γ-trilithium phosphate, (310)-oriented surface, outermost layer 2 Li (out of Li6P2O4), subsurface O, O, Li4P2O4 (out of Li6P2O4) and O, from the bulk band edges by hybrid DFT (HSE06) => electron affinity -0.63 eV
BiSc2IrO8 (Cmmm), (010) surface, ending in 2 O over BiSc2IrO4, from the bulk band edges by hybrid DFT (HSE06) => electron affinity 5.70 eV
SrLaBi2S6 (P21/c), (011) surface, ending in S over S and Bi, from the bulk band edges by hybrid DFT (HSE06) => electron affinity 4.01 eV
CaY2ZrO6 (R3, No. 146), (11-20)-oriented surface, outermost layer O, subsurface O and O, from the bulk band edges by hybrid DFT (HSE06) => electron affinity 1.09 eV
Ba2InSn (P21/m, No. 11), (100)-oriented surface, outermost layer In, subsurface Ba, from the bulk band edges by hybrid DFT (HSE06) => electron affinity 2.86 eV
cryolite-type sodium hexafluorogallate, (001)-oriented surface, outermost layer Na, subsurface F, from the bulk band edges by DFT (r2SCAN) => electron affinity 0.84 eV
pentahydroborite (CaB2O(OH)6·2H2O), (100)-oriented surface, outermost layer H, subsurface O, from the bulk band edges by r2SCAN+rVV10 => electron affinity 1.05 eV
In2GaAs3 (I-4m2, No. 119), (001)-oriented surface, outermost layer a half layer of Ga, subsurface As, from the bulk band edges by r2SCAN+rVV10 => electron affinity 4.69 eV
stannite-type Cu2ZnSiTe4, (001)-oriented surface, outermost layer a half layer of Cu, subsurface 2 Te, from the bulk band edges by r2SCAN+rVV10 => electron affinity 3.96 eV
Sr3CaSn4O12 (Pm, No. 6), (010)-oriented surface, outermost layer Sr2O2, subsurface 2 O, from the bulk band edges by DFT (r2SCAN) => electron affinity 1.58 eV
Zn2InPN4 (Pmn21), (120) surface, ending in Zn over N, In (out of InN), N (out of InN) and ZnPN2, from the bulk band edges by hybrid DFT (HSE06) => electron affinity 2.78 eV
CdZn3Se4 (P-4m2, No. 115), (100)-oriented surface, outermost layer Zn2Se2, subsurface CdZnSe2, from the bulk band edges by hybrid DFT (HSE06) => electron affinity 4.17 eV
Tl2Au2P2Se6 (C2/m, No. 12), (100)-oriented surface, outermost layer Se, subsurface Tl, from the bulk band edges by hybrid DFT (HSE06) => electron affinity 3.86 eV
silver rhodanide (C2/c, No. 15), (11-1)-oriented surface, outermost layer S, subsurface AgC, from the bulk band edges by DFT (r2SCAN) => electron affinity 3.06 eV
Mg3CdTe4 (P-43m, No. 215), (210)-oriented surface, outermost layer a half layer of Mg, subsurface a half layer of Te, Mg (out of MgCd) and 2 Te, from the bulk band edges by r2SCAN+rVV10 => electron affinity 3.89 eV
NiSb2F8 (C2/c, No. 15), (11-1)-oriented surface, outermost layer a half layer of F, subsurface Sb, from the bulk band edges by r2SCAN+U => electron affinity 3.93 eV
bridgmanite (MgSiO3) (Pnma), (010) surface, ending in O over Si, from the bulk band edges by DFT (r2SCAN) => electron affinity 1.10 eV
yttrium orthoscandate (R-3, No. 148), (10-11)-oriented surface, outermost layer O, subsurface Sc, from the bulk band edges by hybrid DFT (HSE06) => electron affinity 0.46 eV
NaNdO2 (I41/amd, No. 141), (101)-oriented surface, outermost layer Na, subsurface O, from the bulk band edges by hybrid DFT (HSE06) (remark: 4f levels left out) => electron affinity 0.52 eV
InAsSe3 (Cmc21, No. 36), (010)-oriented surface, outermost layer Se, subsurface Se and As, from the bulk band edges by hybrid DFT (HSE06) => electron affinity 4.57 eV
barium molybdate(VI) (I41/amd, No. 141), (101)-oriented surface, outermost layer O, subsurface Mo, O and 2 O, from the bulk band edges by hybrid DFT (HSE06) => electron affinity 4.35 eV
caesium lanthanum sulfate (P21/c, No. 14), (100)-oriented surface, outermost layer Cs, subsurface 2 O, from the bulk band edges by hybrid DFT (HSE06) => electron affinity -0.83 eV
AgBS2 (I-42d, No. 122), (103)-oriented surface, outermost layer S, subsurface B, from the bulk band edges by hybrid DFT (HSE06) => electron affinity 3.66 eV
GaAl7O12 (R-3, No. 148), (01-12)-oriented surface, outermost layer a half layer of O, subsurface 4 O and GaAl3, from the bulk band edges by hybrid DFT (HSE06) => electron affinity 2.29 eV